Computed values

r2SCAN-L predicts that the neutral Co self-interstitial in Zr3CoPtNiAl3 (#143) (supercell of 27 atoms) (remark: doubtful: the average over energy may be far from the value at the Fermi level itself, and can even change the other way) has a D(E) averaged from about 0.4 eV below to about 0.4 eV above EF of 0.553 states/eV per atom. HSE06+D3(BJ) predicts that a Zn-for-In substitution (site 1 of 4) in In4Ga4Se7Te (#6) (on 1 of 8 sublattice sites) (remark: doubtful: it includes the strain energy of another functional's geometry) has an energy of substitution of 0.8 eV. HSE06 gives the (0001) surface of CmCl3 (P63/m) (8.2 Å film) a CBM depth below vacuum of 2.3 eV. optB88-vdW predicts that Sr2Ni4SnAs3 (P-4m2) has a D(E) averaged from about 0.4 eV below to about 0.4 eV above EF of 0.637 states/eV per atom.